Computed values

r²SCAN+rVV10 gives the reaction Si-CH3 + HF → Si-F + CH4 of one molecule with one Si-CH3 bond in organosilicate glass (SiCOH) with one methyl group to each Si (modelled as Si22C22O33H66) (at one 1.86 Å bond picked for a low transition state, with the attacked Si bonded to 2 O and 2 C, and the leaving C to 3 H and 1 Si at angles of 110°, 111° and 112° to the bond, with the molecule beside it, before it reacts) (remark: the glass is a bond-switching model) a distance between the attacked Si and the leaving C of 1.85 Å, a distance between the attacked Si and the F of the molecule of 3.47 Å, a d(F_molecule–H_transferred) of 0.97 Å and a distance between the leaving C and the transferred H of 3.59 Å.

r²SCAN+rVV10 gives the reaction Si-CH3 + H2 → Si-H + CH4 of one molecule with one Si-CH3 bond in porous organosilicate glass (SiCOH) with two methyl groups to three Si (modelled as Si27C18O45H54) (at one 1.84 Å bond picked as typical, with the attacked Si bonded to 3 O and 1 C, and the leaving C to 3 H and 1 Si at angles of 111°, 111° and 111° to the bond, with the molecule beside it, before it reacts) (remark: the glass is a bond-switching model) a distance between the attacked Si and the leaving C of 1.84 Å, a separation between the Si under attack and the incoming molecule's attacking H of 3.94 Å, a H–H separation between the attacking and transferring atoms of the molecule of 0.75 Å and a distance between the leaving C and the transferred H of 3.25 Å.

r²SCAN+rVV10 predicts that the reaction Si-C + NH3 → Si-NH2 + H-C of one molecule with one Si-C bond in organosilicate glass (SiCOH) with 25% of its bridges as Si-CH2-Si (Si32C16O48H32 model) (before reaction, with the molecule sitting by one 1.85 Å bond taken as typical, where the attacked silicon bonds to 2 O and 2 C and the departing carbon to 2 H and 2 Si, making angles of 110°, 110° and 111° with the bond) (remark: the glass is a bond-switching model) has a distance between the attacked Si and the leaving C of 1.85 Å, a distance between the attacked Si and the N of the molecule of 4.28 Å, a d(N_molecule–H_transferred) of 1.02 Å and a distance between the leaving C and the transferred H of 3.58 Å.

r²SCAN+rVV10 gives the reaction Si-C + H2O → Si-OH + H-C of one molecule with one Si-C bond in silicon oxycarbide (amorphous, 9 at% C, 0 at% H, model formula Si42C10O64) (at one 1.89 Å bond picked as typical, with the attacked Si bonded to 3 O and 1 C, and the leaving C to 4 Si at angles of 107°, 114° and 117° to the bond, with the molecule beside it, before it reacts) (remark: the glass is a bond-switching model) a distance between the attacked Si and the leaving C of 1.90 Å, a distance between the attacked Si and the O of the molecule of 2.80 Å, a d(O_molecule–H_transferred) of 0.96 Å and a distance between the leaving C and the transferred H of 3.44 Å.

r²SCAN+rVV10 predicts that the reaction Si-C + HF → Si-F + H-C of one molecule with one Si-C bond in Si36N22C28H54 model of a-SiCN:H at 39 at% H (at one 1.85 Å bond picked as typical, with the attacked Si bonded to 1 H, 1 N and 2 C, and the leaving C to 1 H and 3 Si at angles of 106°, 110° and 116° to the bond, in the product) (remark: the glass is a bond-switching model) has a distance between the attacked Si and the leaving C of 2.82 Å, a distance between the attacked Si and the F of the molecule of 1.62 Å, a d(F_molecule–H_transferred) of 3.56 Å and a distance between the leaving C and the transferred H of 1.08 Å.

r²SCAN+rVV10 gives the reaction Si-C + H2 → Si-H + H-C of one molecule with one Si-C bond in amorphous SiBCN with 8% H (modelled as Si28B24N54C8H10) (at one 1.9 Å bond picked as typical, with the attacked Si bonded to 2 N and 2 C, and the leaving C to 2 B and 2 Si at angles of 95°, 115° and 130° to the bond, in the product) (remark: the glass is a bond-switching model) a distance between the attacked Si and the leaving C of 2.87 Å, a separation between the Si under attack and the incoming molecule's attacking H of 1.45 Å, a H–H separation between the attacking and transferring atoms of the molecule of 3.30 Å and a distance between the leaving C and the transferred H of 1.09 Å.

r²SCAN+rVV10 predicts that the reaction Si-C + NH3 → Si-NH2 + H-C of one molecule with one Si-C bond in Si46N32C26H28 model of a-SiCN:H at 21 at% H (at one 1.96 Å bond picked for a low transition state, with the attacked Si bonded to 1 H and 3 C, and the leaving C to 4 Si at angles of 87°, 99° and 117° to the bond, with the molecule beside it, before it reacts) (remark: the glass is a bond-switching model) has a distance between the attacked Si and the leaving C of 1.95 Å, a distance between the attacked Si and the N of the molecule of 3.67 Å, a d(N_molecule–H_transferred) of 1.02 Å and a distance between the leaving C and the transferred H of 5.95 Å.

r²SCAN+rVV10 predicts that the reaction Si-C + H2 → Si-H + H-C of one molecule with one Si-C bond in hydrogenated amorphous silicon carbide (SiC:H) with 42% H (modelled as Si40C44H60) (at one 2.1 Å bond picked for a low product, with the attacked Si bonded to 4 C, and the leaving C to 4 Si at angles of 98°, 109° and 128° to the bond, in the product) (remark: the glass is a bond-switching model) has a distance between the attacked Si and the leaving C of 3.66 Å, a separation between the Si under attack and the incoming molecule's attacking H of 1.46 Å, a H–H separation between the attacking and transferring atoms of the molecule of 3.26 Å and a distance between the leaving C and the transferred H of 1.10 Å.

r²SCAN+rVV10 gives the reaction Si-C + H2O → Si-OH + H-C of one molecule with one Si-C bond in SiOCN (amorphous, 11 at% H, model formula Si40O40N18C10H14) (at one 1.86 Å bond picked as typical, with the attacked Si bonded to 2 O, 1 N and 1 C, and the leaving C to 2 H and 2 Si at angles of 109°, 110° and 112° to the bond, in the product) (remark: the glass is a bond-switching model) a distance between the attacked Si and the leaving C of 3.12 Å, a distance between the attacked Si and the O of the molecule of 1.63 Å, a d(O_molecule–H_transferred) of 2.13 Å and a distance between the leaving C and the transferred H of 1.08 Å.

r²SCAN+rVV10 predicts that the reaction Si-CH3 + NH3 → Si-NH2 + CH4 of one molecule with one Si-CH3 bond in organosilica glass (SiCOH) with Si:CH3 = 3:1 (model composition Si30C10O55H30) (before reaction, with the molecule sitting by one 1.83 Å bond taken as typical, where the attacked silicon bonds to 3 O and 1 C and the departing carbon to 3 H and 1 Si, making angles of 110°, 111° and 111° with the bond) (remark: the glass is a bond-switching model) has a distance between the attacked Si and the leaving C of 1.83 Å, a distance between the attacked Si and the N of the molecule of 4.33 Å, a d(N_molecule–H_transferred) of 1.02 Å and a distance between the leaving C and the transferred H of 4.63 Å.